DFT results

At the r²SCAN level, Ba2RhIn2 in C2/m shows a bare conduction-electron plasma energy E_p of 2.73 eV, a minimum principal-axis bare plasma energy ħω_p,min of 1.99 eV, a lowest plasmon energy of 9.88 eV, a localized surface plasmon resonance quality factor −ε_1/ε_2 at 633 nm of 0.26, an opaque-surface solar absorptance α_sol of 45 % and a luminous transmittance T_lum for a 10 nm thin film of 36 %.
At the r²SCAN level, Sc3Mg6Ag in P21/m shows a mean atoms-in-molecules (AIM) charge on Sc of 0.81 e, a mean atoms-in-molecules (AIM) charge on Mg of -0.02 e and a mean atoms-in-molecules (AIM) charge on Ag of -2.32 e.